compound, symmetry, case, theory, remark, result
YNi2Al3, "P6/mmm, #191", -, HISS, -, electronic density of states near the Fermi level (within about 0.4 eV) 0.330 states/eV per atom
ordered Sc4.5Al1.5N, "P-3m1, #164", "neutral Sc vacancy (V(Sc)) (14-fold site), 28-site supercell", HSE06, -, electronic density of states near the Fermi level (within about 0.4 eV) 0.580 states/eV per atom
Ti12RuSi23, "P2, #3", -, PBEsol, -, electronic density of states near the Fermi level (within about 0.4 eV) 0.424 states/eV per atom
Sr2Pd4CuGe3, P-4m2, "neutral Ge-on-Pd antisite (site 3 of 3), 30-atom cell", PBEsol, doubtful: it relaxed to a cell whose proportions differ from the given one's by over 8%, electronic density of states near the Fermi level (within about 0.4 eV) 0.495 states/eV per atom
MgCdIr2Rh2Al2, P-4m2, -, TASK, doubtful, electronic density of states near the Fermi level (within about 0.4 eV) 0.305 states/eV per atom
Ta4FeP, P4/mcc, "neutral Fe vacancy, 24-atom cell", vdW-DF2, -, electronic density of states near the Fermi level (within about 0.4 eV) 0.869 states/eV per atom
Ta2Sn3Se10, "P-3m1, #164", "neutral antisite Ta on the Sn sublattice (Ta(Sn)) (site 2 of 2), 45-site supercell", r2SCAN+D3(BJ)-ATM, -, electronic density of states near the Fermi level (within about 0.4 eV) 0.305 states/eV per atom
RuPdGaAl, "Pmmm, #47", "neutral antisite Ru on the Pd sublattice (Ru(Pd)), 32-site supercell", r2SCAN+rVV10, -, electronic density of states near the Fermi level (within about 0.4 eV) 0.203 states/eV per atom
TaNbMo5P7, "P3m1, #156", -, HSE06, -, electronic density of states near the Fermi level (within about 0.4 eV) 0.345 states/eV per atom
PuRh2, Fd-3m, "neutral Pu vacancy, 24-atom cell", PBEsol, -, electronic density of states near the Fermi level (within about 0.4 eV) 2.176 states/eV per atom; spin polarisation near the Fermi level 77.18 %; net μ_spin per cell 31.16 μ_B; maximum site-projected spin moment 4.692 μ_B
MgHfRh4Zn2, P4/mmm, -, vdW-DF3-opt1, -, electronic density of states near the Fermi level (within about 0.4 eV) 0.406 states/eV per atom
Pd7AuIn4, Cm, close pair, PBEsol, -, electronic density of states near the Fermi level (within about 0.4 eV) 0.354 states/eV per atom; E(pair) − E(isolated defects) 0.114 eV